r2SCAN+rVV10 shifted to the HSE06 gap gives SrGe2Br6 (space group P2_1/c, #14) a long-wavelength index of refraction of 2.07, an ion-clamped dielectric constant of 4.29, an index of refraction at 589 nm of 2.17, a long-wavelength birefringence of 0.083, a Δn at 589 nm of 0.094 and an Abbe value of 15.
r2SCAN+rVV10 shifted to the HSE06 gap gives CuPS4 (space group C2/c, #15) a long-wavelength index of refraction of 2.56, an ion-clamped dielectric constant of 6.57, an index of refraction at 589 nm of 3.21, a long-wavelength birefringence of 0.706, a Δn at 589 nm of 1.400 and a threshold energy for direct absorption of 1 per micrometer of 1.82 eV.
r2SCAN+rVV10 shifted to the HSE06 gap gives AgSbSe2 (silver antimony selenide) (space group C2/c, #15) a long-wavelength index of refraction of 3.92, an ion-clamped dielectric constant of 15.4, an index of refraction at 589 nm of 5.51, a long-wavelength birefringence of 0.681, a Δn at 589 nm of 2.345 and a threshold energy for direct absorption of 1 per micrometer of 1.50 eV.
r2SCAN+rVV10 shifted to the HSE06 gap predicts that Ag3Gd2RbTe5 (space group Cmcm, #63) has a long-wavelength index of refraction of 2.91, an ion-clamped dielectric constant of 8.47, an index of refraction at 589 nm of 3.56, a long-wavelength birefringence of 0.184, a Δn at 589 nm of 0.381 and a threshold energy for direct absorption of 1 per micrometer of 1.84 eV.
r2SCAN shifted to the HSE06 gap with spin–orbit coupling predicts that Ga2TlRbCl8 (space group R-3, #148) has a long-wavelength index of refraction of 1.73, an ion-clamped dielectric constant of 2.98, an index of refraction at 589 nm of 1.76, a long-wavelength birefringence of 0.020, a Δn at 589 nm of 0.021 and an Abbe value of 37.
r2SCAN+rVV10 shifted to the HSE06 gap gives CsRbPdS2 (space group Imm2) a long-wavelength index of refraction of 2.28, an ion-clamped dielectric constant of 5.21, an index of refraction at 589 nm of 2.46, a long-wavelength birefringence of 0.569, a Δn at 589 nm of 0.784 and a threshold energy for direct absorption of 1 per micrometer of 2.90 eV.
r2SCAN+rVV10 shifted to the HSE06 gap predicts that PbTiO3 (lead titanate) (space group C2/m, #12) has a long-wavelength index of refraction of 2.24, an ion-clamped dielectric constant of 5.04, an index of refraction at 589 nm of 2.34, a long-wavelength birefringence of 0.133, a Δn at 589 nm of 0.156 and an Abbe value of 19. Experiment gives PbTiO3 (P4mm) a refractive index of 2.668 (ceramic, at 633 nm) and an electronic permittivity of 6.25.
r2SCAN shifted to the HSE06 gap gives ScLi4SbO6 (space group C2, #5) a long-wavelength index of refraction of 1.83, an ion-clamped dielectric constant of 3.34, an index of refraction at 589 nm of 1.85, a long-wavelength birefringence of 0.047, a Δn at 589 nm of 0.051 and an Abbe value of 46.
r2SCAN+U shifted to the HSE06 gap predicts that VGaCsF6 (space group P312, #149) has a long-wavelength index of refraction of 1.44, an ion-clamped dielectric constant of 2.07, an index of refraction at 589 nm of 1.45, a long-wavelength birefringence of 0.004, a Δn at 589 nm of 0.004 and an Abbe value of 68.
r2SCAN shifted to the HSE06 gap predicts that SnNa2S2F2 (space group C2/m, #12) has a long-wavelength index of refraction of 1.94, an ion-clamped dielectric constant of 3.78, an index of refraction at 589 nm of 2.01, a long-wavelength birefringence of 0.344, a Δn at 589 nm of 0.395 and an Abbe value of 20.
r2SCAN shifted to the HSE06 gap gives SrSiF6 (strontium hexafluorosilicate) (space group R-3, #148) a long-wavelength index of refraction of 1.39, an ion-clamped dielectric constant of 1.92, an index of refraction at 589 nm of 1.39, a long-wavelength birefringence of 0.000, a Δn at 589 nm of 0.000 and an Abbe value of 140.
r2SCAN+U shifted to the HSE06 gap gives UTl2RbI6 (space group R3, #146) a long-wavelength index of refraction of 1.96, an ion-clamped dielectric constant of 3.86, an index of refraction at 589 nm of 2.05, a long-wavelength birefringence of 0.017, a Δn at 589 nm of 0.020 and an Abbe value of 13.
r2SCAN shifted to the HSE06 gap gives PdBaNaF6 (space group C2, #5) a long-wavelength index of refraction of 1.54, an ion-clamped dielectric constant of 2.38, an index of refraction at 589 nm of 1.57, a long-wavelength birefringence of 0.029, a Δn at 589 nm of 0.028 and an Abbe value of 25.
r2SCAN shifted to the HSE06 gap gives Cs2SO3 (space group P-3m1, #164) a long-wavelength index of refraction of 1.64, an ion-clamped dielectric constant of 2.70, an index of refraction at 589 nm of 1.66, a long-wavelength birefringence of 0.043, a Δn at 589 nm of 0.044 and an Abbe value of 46.
r2SCAN+rVV10 shifted to the HSE06 gap predicts that GaCeTe2 (space group P2_1/m, #11) has a long-wavelength index of refraction of 3.50, an ion-clamped dielectric constant of 12.3, an index of refraction at 589 nm of 4.55, a long-wavelength birefringence of 0.227, a Δn at 589 nm of 1.144 and a threshold energy for direct absorption of 1 per micrometer of 1.61 eV.
r2SCAN+rVV10 shifted to the HSE06 gap gives MgAgBr4 (space group P-1, #2) a long-wavelength index of refraction of 2.73, an ion-clamped dielectric constant of 7.48, an index of refraction at 589 nm of 2.34, a long-wavelength birefringence of 1.426, a Δn at 589 nm of 1.226 and a threshold energy for direct absorption of 1 per micrometer of 1.19 eV.
r2SCAN+rVV10 shifted to the HSE06 gap gives C4H6B12Cs2I12N2 (space group C2/m) a long-wavelength index of refraction of 1.94, an ion-clamped dielectric constant of 3.76, an index of refraction at 589 nm of 1.99, a long-wavelength birefringence of 0.037, a Δn at 589 nm of 0.038 and an Abbe value of 25.
r2SCAN+rVV10 shifted to the HSE06 gap predicts that C11H18Cl2N4OZn (space group P-1) has a long-wavelength index of refraction of 1.69, an ion-clamped dielectric constant of 2.84, an index of refraction at 589 nm of 1.71, a long-wavelength birefringence of 0.151, a Δn at 589 nm of 0.165 and an Abbe value of 39.
r2SCAN+U+rVV10 shifted to the HSE06 gap predicts that RbSrCrCl6 (space group P-31c) has a long-wavelength index of refraction of 1.67, an ion-clamped dielectric constant of 2.79, an index of refraction at 589 nm of 1.70, a long-wavelength birefringence of 0.018, a Δn at 589 nm of 0.019 and an Abbe value of 31.
r2SCAN shifted to the HSE06 gap predicts that Mg4SnGe (space group P4/mmm) has a long-wavelength index of refraction of 3.85, an ion-clamped dielectric constant of 14.8, an index of refraction at 589 nm of 5.15, a long-wavelength birefringence of 0.089, a Δn at 589 nm of 0.088 and a threshold energy for direct absorption of 1 per micrometer of 1.59 eV.
r2SCAN+U+rVV10 shifted to the HSE06 gap predicts that Cr2KCs3Br9 (space group P-3m1, #164) has a long-wavelength index of refraction of 2.67, an ion-clamped dielectric constant of 7.12, an index of refraction at 589 nm of 1.89, a long-wavelength birefringence of 1.442, a Δn at 589 nm of 0.709 and a threshold energy for direct absorption of 1 per micrometer of 0.47 eV.
r2SCAN shifted to the HSE06 gap predicts that NaTlMg2Cl8 (space group P2/m) has a long-wavelength index of refraction of 1.85, an ion-clamped dielectric constant of 3.43, an index of refraction at 589 nm of 1.93, a long-wavelength birefringence of 0.066, a Δn at 589 nm of 0.088 and an Abbe value of 12.
r2SCAN shifted to the HSE06 gap gives PtErF7 (space group P2_1/c, #14) a long-wavelength index of refraction of 1.63, an ion-clamped dielectric constant of 2.65, an index of refraction at 589 nm of 1.65, a long-wavelength birefringence of 0.011, a Δn at 589 nm of 0.012 and an Abbe value of 48.
r2SCAN shifted to the HSE06 gap predicts that Cs4V2O19S4 (space group P-1, #2) has a long-wavelength index of refraction of 1.68, an ion-clamped dielectric constant of 2.83, an index of refraction at 589 nm of 1.72, a long-wavelength birefringence of 0.039, a Δn at 589 nm of 0.043 and an Abbe value of 24.